DFT results

r2SCAN+rVV10 gives Ru2HfGe in Fm-3m a bulk modulus B of 240 GPa.